DFT results

Crystal & Symmetry & Theory & Result \\
\hline
ScKGeBr₃Cl₃ & P1, no. 1 & LC-ωPBE & theoretical band-gap energy 9.14 eV \\
PtPdSb₂ & P-3m1, no. 164 & vdW-DF2 & V/N 23.9 Å³ per atom \\
Al₄Ni₅Hf & P4/mmm, no. 123 & vdW-DF3-opt2 & V/N 12.6 Å³ per atom \\
Sc₂TeS & P6₃/mmc, no. 194 & MACE-MPA-0 (machine-learned potential) & V/N 21.2 Å³ per atom \\